Simulation summary

With r2SCAN, we obtain for TaMo3 in Cmcm an electron-phonon coupling constant λ of 0.232 and an electron mean free path λ (300 K) of 19.71 nm. With PBEsol, we obtain for MgAl2Se3S in Cm a mean electronic dielectric constant ε_∞ of 5.454 and a long-wavelength index of refraction (isotropic average) of 2.335. With r2SCAN, we obtain for Mg3ZnS4 in R-3m an electron effective mass m* of 0.35 m₀. With r2SCAN, we obtain for Al2 Ga1 N4 Sc1 in Cmmm an a-axis lattice constant of 5.951 angstrom, a unit cell dimension b of 8.414 angstrom, a cell length c of 3.000 angstrom, a volumetric mass density of 4.968 g/cc and a ⟨d_NN⟩ of 2.086 angstrom. With TM, we obtain for Au2 In1 Sn1 in R3m an enthalpy of formation of 0.0 eV/atom. With r²SCAN+D3(BJ), we obtain for SrAlInSnO6 in R3 (-2% biaxial strain in the (11-20) plane) a mean electronic dielectric constant ε_∞ of 3.226 and a long-wavelength index of refraction (isotropic average) of 1.796. With r2SCAN, we obtain for C4 Hf3 W1 in Pm-3m a compression modulus of 285 GPa. Calculations on tellurium in R-3 with HSE06 yield a calculated VBM–CBM gap of 1.5 eV. Experiment gives Te (P3121) a band gap of 0.33 eV (0 K).